We ran r²SCAN on AuAg₃Y₂ (P4mm) and found that its elastic tensor component C11 is 110 GPa, its elastic tensor component C12 is 74.7 GPa, its elastic tensor component C13 is 67.2 GPa, its elastic tensor component C33 is 155 GPa, its elastic tensor component C44 is 30.1 GPa and its elastic tensor component C66 is 67.1 GPa.